First-principles data

Within HSE06, Nb4Mo3Ni2 (P-3m1) is found to have a density of states N(E) averaged over approximately EF ± 0.2 eV of 0.649 states/eV per atom. MnRhTe (F-43m) was studied in PBEsol, where its density of states N(E) averaged over approximately EF ± 0.2 eV equals 0.420 states/eV per atom, its average Fermi velocity equals 4.917 10⁵ m/s, its spin polarization near the Fermi level equals 93.96 %, its G_Hill equals 28.20 GPa, its Young's modulus (Voigt–Reuss–Hill average) equals 78.84 GPa and its elastic stiffness constant C11 equals 156.7 GPa. Ti2Ir3CuSi4 (P-4m2) (in the unit cell of Zr2Ir3CuSi4) was studied in OFR2, where its density of states N(E) averaged over approximately EF ± 0.2 eV equals 0.568 states/eV per atom. Within r²SCAN, CaVMnP2 (I-4m2) (remark: doubtful) is found to have a density of states N(E) averaged over approximately EF ± 0.2 eV of 0.365 states/eV per atom, a spin polarization near the Fermi level of -68.12 %, a G_Hill of 29.08 GPa, a Young's modulus (Voigt–Reuss–Hill average) of 74.85 GPa, an elastic stiffness constant C11 of 127.5 GPa and an elastic stiffness constant C12 of 44.36 GPa. Within r²SCAN, PtNi6Ge (P-6m2) (ferromagnetic) is found to have a density of states N(E) averaged over approximately EF ± 0.2 eV of 1.214 states/eV per atom, a spin polarization near the Fermi level of -63.21 % and a highest spin moment of any atom of 0.549 μB. SnPt2S2Se4 (P3m1) was studied in r2SCAN+D3(BJ), where its density of states N(E) averaged over approximately EF ± 0.2 eV equals 0.085 states/eV per atom. TiTa4Cr5 (P4/mmm) was studied in HSE12s, where its density of states N(E) averaged over approximately EF ± 0.2 eV equals 0.988 states/eV per atom. Within LDA, Ba3Ga2Ge2 (Immm) (in the unit cell of Ba3Al2Ge2) is found to have a density of states N(E) averaged over approximately EF ± 0.2 eV of 0.408 states/eV per atom. CaPdP (P63/mmc) was studied in SCAN, where its density of states N(E) averaged over approximately EF ± 0.2 eV equals 0.568 states/eV per atom. body-centered tetragonal In was studied in PBEsol, where its density of states N(E) averaged over approximately EF ± 0.2 eV equals 0.404 states/eV per atom and its average Fermi velocity equals 15.96 10⁵ m/s. Within PBEsol, full-Heusler MnCo2Al (+1.5% equibiaxial strain in (001), other strain components zero) is found to have a density of states N(E) averaged over approximately EF ± 0.2 eV of 0.566 states/eV per atom, an average Fermi velocity of 1.515 10⁵ m/s, a spin polarization near the Fermi level of 77.32 %, a highest spin moment of any atom of 2.652 μB, a magnetocrystalline anisotropy energy (MAE, easy axis positive) of -0.014 meV per atom and a MAE density (easy axis if positive) of -0.193 MJ/m³. Within r²SCAN, HfTa2SiC4 (R3m) (remark: doubtful: the average over energy may be far from the value at the Fermi level itself, and can even change the other way) is found to have a density of states N(E) averaged over approximately EF ± 0.2 eV of 0.168 states/eV per atom. Ta2Si (I4/mcm) was studied in AM05, where its density of states N(E) averaged over approximately EF ± 0.2 eV equals 0.549 states/eV per atom. Mo3Pd2 (I4/mmm) was studied in r²SCAN, where its density of states N(E) averaged over approximately EF ± 0.2 eV equals 0.839 states/eV per atom. Within HSE06, RhNi3Cu3Al (R3m) is found to have a density of states N(E) averaged over approximately EF ± 0.2 eV of 0.461 states/eV per atom. Within WC, D022 NbAl3 is found to have a density of states N(E) averaged over approximately EF ± 0.2 eV of 0.157 states/eV per atom and an average Fermi velocity of 2.942 10⁵ m/s. CaCu4P2 (R-3m) was studied in PBEsol, where its density of states N(E) averaged over approximately EF ± 0.2 eV equals 0.208 states/eV per atom. Within r²SCAN, HgPbMn2Te4 (C2/m) is found to have a density of states N(E) averaged over approximately EF ± 0.2 eV of 0.396 states/eV per atom, a spin polarization near the Fermi level of 46.69 % and a highest spin moment of any atom of 4.279 μB. Within HSE06, tetragonal TiRh (remark: doubtful: the average over energy may be far from the value at the Fermi level itself, and can even change the other way) is found to have a density of states N(E) averaged over approximately EF ± 0.2 eV of 0.744 states/eV per atom. Within PBEsol, NbSn2Se2Te4 (P3m1) is found to have a density of states N(E) averaged over approximately EF ± 0.2 eV of 0.746 states/eV per atom. Within r²SCAN, B20 MnSi is found to have a density of states N(E) averaged over approximately EF ± 0.2 eV of 0.252 states/eV per atom, a spin polarization near the Fermi level of -48.21 % and a highest spin moment of any atom of 2.264 μB. Experimentally, it has an ordered moment of 0.4 μB (cubic B20, for Mn, helimagnetic ordered state). Within BEEF-vdW, LaPtGaSi (Cmcm) is found to have a density of states N(E) averaged over approximately EF ± 0.2 eV of 0.477 states/eV per atom. Within rMS-RPBEl, Ta2HfC (P63/mmc) (at a pressure of 15 GPa) is found to have a density of states N(E) averaged over approximately EF ± 0.2 eV of 0.841 states/eV per atom. Within PBEsol, Hf3TiPt6 (Amm2) (+0.5% biaxial strain in the (001) plane) is found to have a density of states N(E) averaged over approximately EF ± 0.2 eV of 0.503 states/eV per atom, a ΔE vs. the undeformed cell of 0.895 meV per atom and a mean biaxial stress (tension positive) of 1.806 GPa.